Computed values

δ′-NbN [P63/mmc], +0.75% uniaxial strain along [1-100]
functional: HSE06
density of states N(E) averaged over approximately E<sub>F</sub> ± 0.2 eV: 0.130 states/eV per atom
strain-induced change in total energy: 1.073 meV/atom
σ (uniaxial, tension positive): 4.364 GPa

GaSb<sub>3</sub>STe<sub>5</sub> [R3m], under 2 GPa
functional: LDA
density of states N(E) averaged over approximately E<sub>F</sub> ± 0.2 eV: 0.160 states/eV per atom

BaAu<sub>2</sub>BP [I4mm]
functional: HISS
density of states N(E) averaged over approximately E<sub>F</sub> ± 0.2 eV: 0.268 states/eV per atom

ScTiIr<sub>2</sub> [Cmmm], at the lattice parameters of ScHfIr<sub>2</sub>
functional: PBEsol
density of states N(E) averaged over approximately E<sub>F</sub> ± 0.2 eV: 0.654 states/eV per atom
average v<sub>F</sub>: 4.131 10⁵ m/s
unscreened plasma energy averaged over polarisation directions: 4.750 eV
ρ × λ (directional average): 11.20 10⁻¹⁶ Ω m²